Calculated properties

When NaAs₂ (Fd3̄m, no. 227) is calculated with r²SCAN, the calculated energy gap is 0.00 eV.